DFT results

* reaction Ru(PhEt)(chd)* → Ru(cyclo[CH2CHCHCHCHCH])(PhEt)* + H* on Ru(10-15) precovered with 1.2 PhEt per nm², 1.69 nm² cell, PhEt: ethylbenzene, chd: 1,3-cyclohexadiene: RPBE//rev-vdW-DF2 (remark: an adsorbate's ring lies on the surface, and has nearly left its metal) activation energy from the adsorbed reactant 0.61 eV
* Ir–acac bond scission in Ir(acac)(CO)$_2$* yielding Ir(CO)$_2$* + acac* on Ir(211) precovered by 5.5 H per nm², 1.82 nm² cell, acac: acetylacetonate: optB88-vdW//rev-vdW-DF2 (remark: the same calculation in rev-vdW-DF2 missed its lab check on clean surfaces' barriers; an adsorbed state may be short-lived) activation energy from the adsorbed reactant 0.24 eV
* the reaction SiHCl3* → SiHCl2* + Cl* on Ni/Si-terminated NiSi(111) precovered with 1.9 (Cp) per nm², 1.54 nm² cell: r2SCAN+rVV10//rev-vdW-DF2 (remark: the same calculation in rev-vdW-DF2 missed its lab check on clean surfaces' barriers; the surface itself rearranges; the layer rearranges into a higher form than its reference, and a lower one may exist; a lower path, on which other bonds change too, may exist; the saddle is mainly another motion than the bond's breaking) activation energy from the adsorbed reactant 0.99 eV, reverse barrier height, E$_b$,rev, from products at infinite separation on the surface 2.79 eV, TS energy vs. gas-phase reactant 0.51 eV
* adsorbed HCOOH splitting into adsorbed HCO and OH on Mo(110) predosed with 2.3 (EtCp) per nm², in-plane cell area 1.75 nm²: optB88-vdW//rev-vdW-DF2 (remark: the same calculation in rev-vdW-DF2 missed its lab check on clean surfaces' barriers) activation energy from the adsorbed reactant 0.42 eV, reverse barrier height, E$_b$,rev, from products at infinite separation on the surface 1.73 eV
* CF$_3$C(O)CC(CF)O* → CF$_3$C(O)CCO* + CF* on Rh(100): RPBE//rev-vdW-DF2 activation energy from the adsorbed reactant 0.86 eV
* elementary step CHCCHCHC* → CCHCHCC* + H* on the Al/Cu-terminated η2-CuAl(001) surface, with cell axes ordered b < c < a: optB88-vdW//rev-vdW-DF2 (remark: the same calculation in rev-vdW-DF2 missed its lab check) activation energy from the adsorbed reactant 1.23 eV
* reaction Al(Cp)* → Al* + (Cp)* on Al/Cu-terminated θ-CuAl2(101): r2SCAN+rVV10//rev-vdW-DF2 (remark: the same calculation in rev-vdW-DF2 missed its lab check) activation energy from the adsorbed reactant 0.55 eV, TS energy vs. gas-phase reactant -1.45 eV